Simulation summary

- monoclinic zirconia in P2_1/c, Ca–F defect pair (Ca_Zr–F_O), charge 0, spin 1/2, on the O site with 3 Zr at a mean 2.09 Å, about C1 symmetry, nucleus: Ca with 1 F at 2.23 Å and 6 O at 2.26 to 2.40 Å, part of the defect, 2.36 Å from the atom with the most spin: r²SCAN on HSE06 geometries (remark: this charge is never the stable one; the isotropic part lacks core polarization) ⁴³Ca Fermi-contact hyperfine constant -10.3 MHz, anisotropic ⁴³Ca hyperfine constant b (A∥ = a + 2b) -2.57 MHz
- wurtzite AlN in P63mc, Ca on Al's site next to Sc on Al's site, charge 0, spin 1/2, about C1 symmetry, nucleus: Ca with 4 N at 2.18 to 2.23 Å, part of the defect, 2.23 Å from the atom with the most spin: DD-PBE0 on HSE06 geometries (remark: the isotropic part lacks core polarization) ⁴³Ca Fermi-contact hyperfine constant -13.5 MHz, anisotropic ⁴³Ca hyperfine constant b (A∥ = a + 2b) -8.14 MHz
- monoclinic hafnium oxide, Ca substitutional on Hf, charge -1, spin 1/2, about C1 symmetry, nucleus: Ca with 7 O at 2.20 to 2.41 Å, part of the defect, 2.28 Å from the atom with the most spin: hybrid DFT (HSE06) (remark: this charge is never the stable one; the isotropic part lacks core polarization) ⁴³Ca Fermi-contact hyperfine constant 2.06 MHz, anisotropic ⁴³Ca hyperfine constant b (A∥ = a + 2b) -0.28 MHz
- α-alumina in R-3c, Ca–Hf defect pair (Ca_Al–Hf_Al), charge +2, spin 1, about C1 symmetry, nucleus: Ca with 6 O at 2.06 to 2.38 Å, part of the defect, 4.13 Å from the atom with the most spin: r²SCAN on HSE06 geometries (remark: the isotropic part lacks core polarization) ⁴³Ca Fermi-contact hyperfine constant -11.6 MHz, anisotropic ⁴³Ca hyperfine constant b (A∥ = a + 2b) -1.72 MHz
- beta-gallium oxide in C2/m, C–Ca defect pair (C_O–Ca_Ga), charge 0, spin 1/2, on the O site with 3 Ga at a mean 1.91 Å and the Ga site with 6 O at a mean 2.00 Å, about C1 symmetry, nucleus: Ca with 5 O at 2.16 to 2.34 Å and 1 C at 2.58 Å, part of the defect, 2.58 Å from the atom with the most spin: DD-PBE0 on HSE06 geometries (remark: the isotropic part lacks core polarization) ⁴³Ca Fermi-contact hyperfine constant -19.4 MHz, anisotropic ⁴³Ca hyperfine constant b (A∥ = a + 2b) -2.64 MHz